monoclinic Hg3Ga3Sb2AsTe3 in Cm by optB88-vdW (remark: doubtful: it includes the strain energy of another functional's geometry) => HgGaSbTe–HgGaAsTe mixing energy (R3m endmembers as reference) -0.870 meV/atom